Q: What does r2SCAN meta-GGA give for an O atom (bonded to 4 In; 2.60 Å from the defect) at an O vacancy holding two H (charge +2; as one H on metal and a hydroxyl; the missing O was bonded to 4 In; nearest metals In at 2.1 Å, In at 2.2 Å, In at 2.5 Å, In at 2.6 Å and Ga at 3.6 Å) in amorphous In-Ga-O with In:Ga = 2:1 (remark: such values missed their lab check; a learned potential made the glass)?
A: The C_Q (e²qQ/h) of ¹⁷O is 3.85 MHz and the asymmetry parameter η of the electric field gradient tensor is 0.48.

Q: What does HSE06 on r2SCAN geometries give for an O atom (bonded to 1 In and 2 Ga; 2.34 Å from the defect) at an O vacancy holding one H (charge -1; as H on metal; the missing O was bonded to 2 In and 2 Ga; nearest metals In at 1.6 Å, In at 2.1 Å, Ga at 2.2 Å, Ga at 2.3 Å and Zn at 3.4 Å) in amorphous indium gallium zinc oxide with an atomic ratio of In:Ga:Zn = 2:3:1 (remark: such values missed their lab check; a learned potential made the glass; metals trap two of the electrons, and in HSE06 such forms are almost never as stable as charge +1)?
A: The C_Q (e²qQ/h) of ¹⁷O is 5.07 MHz.